First-principles data

Within PBEsol+DMFT, Ni8Zr7Ti (space group I4/mmm) is found to have a largest lasting moment of a d shell in the paramagnet of 1.191 μB and a largest instantaneous moment of a d shell of 1.905 μB.
Within PBEsol, Ge substituting for Bi (5-fold site) in Ba2Ag4Bi3Sb (space group C222) (1 in 9) is found to have a density of states within about 0.4 eV of the Fermi level of 0.368 states/eV per atom.
a (110)-oriented Nb5C2 surface (space group C2/c) (10.0 Å thick layer) was studied in vdW-DF-cx, where its density of states within about 0.2 eV of the Fermi level equals 0.617 states/eV per atom.
Within r²SCAN, the (110) surface of CaCoTeO5 (space group C2/c) (10.1 Å film) is found to have an electron affinity of 3.74 eV.
Li at the Ni position in NiCr2O4 (space group I41/amd) (site fraction 1/4) was studied in r²SCAN, where its density of states within about 0.4 eV of the Fermi level equals 0.490 states/eV per atom, its spin polarisation near the Fermi level equals 57.40 %, its net spin moment of the cell equals 29.01 μB and its largest spin moment on one atom equals 2.814 μB.
a (100)-oriented Mg2HfO4 surface (space group C2/m) (10.6 Å thick layer) was studied in r²SCAN, where its electron affinity equals 1.96 eV.
Within r²SCAN, Pd3Al (space group Pm-3m) is found to have a Poisson's ratio (Hill average) of 0.367, a longitudinal speed of sound in a polycrystal of 5.075 km/s, a transverse speed of sound in a polycrystal of 2.322 km/s and an elastic Debye temperature of 319.2 K.
Within r²SCAN, a neutral Hf vacancy (site 2 of 5) in Hf8C3N3 (space group P-1) (vs. pure elements, 28 atoms/cell) is found to have a defect formation energy of 3.20 eV.
Sc8C4Sb2AsP (space group Imm2) was studied in PET-OMat-S (machine-learned potential), where its bulk modulus equals 101 GPa.
Within HSE12s, Pt2Cu3 (space group P42/m) is found to have a density of states within about 0.4 eV of the Fermi level of 0.317 states/eV per atom.
Within PBEsol, BaRhIrSn2 (space group P4/nmm) is found to have an elastic constant C33 of 133.5 GPa, an elastic constant C44 of 32.39 GPa, a Poisson's ratio (Hill average) of 0.391, a longitudinal speed of sound in a polycrystal of 3.712 km/s, a transverse speed of sound in a polycrystal of 1.570 km/s and an elastic Debye temperature of 186.5 K.
Within r2SCAN+D3(BJ)-ATM, a neutral Sb vacancy in Ca4Sb2S (space group I-42d) (vs. pure elements, 28 atoms/cell) is found to have a defect formation energy of 4.24 eV.
Within MS-PBEl, a neutral vanadium vacancy in Ti4TaV3C4 (space group R3m) (vs. pure elements, 24 atoms/cell) (remark: doubtful: it includes the strain energy of another functional's geometry) is found to have a defect formation energy of 3.77 eV.
Within HSE12s, a neutral Mn vacancy in Sr2MnFeO6 (space group P4/mmm) (40-atom simulation cell) is found to have a net spin moment of the cell of 21 μB and a largest spin moment on one atom of 3.873 μB.
Within LDA, Hf at the Ir position in Ca5Ir3O12 (space group P-62m) (site fraction 1/6) is found to have a density of states within about 0.4 eV of the Fermi level of 0.568 states/eV per atom.
Within PBEsol, Zn substituting for Pt (site 1 of 4) in Mg2ZrPt9 (space group P4/mmm) (1 in 18) is found to have a substitution energy of 0.31 eV.
A neutral Rb interstitial in Rb2GeAs2 (space group Ibam) (30-atom simulation cell) was studied in r²SCAN, where its largest shift of a host atom equals 0.576 Å.
Within r²SCAN, the (010) surface of CoCu3 (space group C2/m) (3.7 Å film) is found to have a work function of 4.42 eV.
Within LDA, a freestanding sheet of ordered MoSe0.5Te1.5 (space group Cm) (2 monolayers) (remark: doubtful) is found to have an ionization energy of 5.38 eV.
YSc6InN8 (space group C2/m) was studied in r2SCAN+SOC, where its calculated widest gap near the Fermi level equals 0.780 eV and its calculated gap between filled and empty levels equals 0.780 eV.
The (11-20) surface of BaTa2O6 (space group P-31m) (10.7 Å film) was studied in PBEsol, where its electron affinity equals 3.14 eV.
Hg substituting for Ga (site 5 of 5) in InGa5As3Sb3 (space group Pm) (1 in 10) was studied in HSE06, where its calculated gap between filled and empty levels equals 0.000 eV.
Within PBEsol, a (11-20)-oriented KRhF6 surface (space group R-3m) (7.5 Å thick layer) is found to have a work function of 7.86 eV.
a (100)-oriented Ca2Pt2In surface (space group C2/c) (14.5 Å thick layer) was studied in PBEsol, where its work function equals 3.33 eV.